Simulation summary

rev-vdW-DF2 predicts that Ta₂NbSb [No. 131] has a density of states within about 0.4 eV of the Fermi level of 0.585 states/eV per atom. DFT-r2SCAN predicts that Nb4Ru5Ir [P-1] has a density of states within about 0.4 eV of the Fermi level of 0.636 states/eV per atom. r2SCAN+rVV10+SOC predicts that In replacing Al in Rh₅Al [No. 65] (1 in 6) has a density of states within about 0.4 eV of the Fermi level of 1.092 states/eV per atom. N12 gives Ir replacing Cu (site 1 of 3) in Cu₂C₃S₃ [No. 2] (1 in 8) a density of states within about 0.4 eV of the Fermi level of 0.239 states/eV per atom. DFT-HSE06 predicts that Mn replacing Ni (site 3 of 7) in IrNi₇GeSi₇ [No. 6] (14.3% Mn) has a density of states within about 0.4 eV of the Fermi level of 0.167 states/eV per atom. DFT-HSE06 predicts that a neutral Ni vacancy defect in CoNiW₂P₄ [No. 164] (32-atom cell) has a density of states within about 0.4 eV of the Fermi level of 0.237 states/eV per atom. r2SCAN+rVV10 predicts that BaPd₃Ge [No. 74] has a density of states within about 0.4 eV of the Fermi level of 0.396 states/eV per atom. DFT-r2SCAN predicts that Au replacing Ag in Ru₆CoAg [No. 123] (1 in 4) has a density of states within about 0.4 eV of the Fermi level of 1.215 states/eV per atom. DFT-PBEsol gives Si replacing Al in Cu₉GaAl₂ [No. 123] (1 in 8) a density of states within about 0.4 eV of the Fermi level of 0.289 states/eV per atom. WC gives MgTaPd6 [P4/mmm] a density of states within about 0.4 eV of the Fermi level of 0.548 states/eV per atom. DFT-r2SCAN gives a neutral Cd vacancy defect (site 1 of 2) in Cd₄SnSe₅ [No. 12] (30-atom cell) a density of states within about 0.4 eV of the Fermi level of 0.181 states/eV per atom. r2SCAN+SOC predicts that CsCl-type VRu has a density of states within about 0.4 eV of the Fermi level of 1.577 states/eV per atom.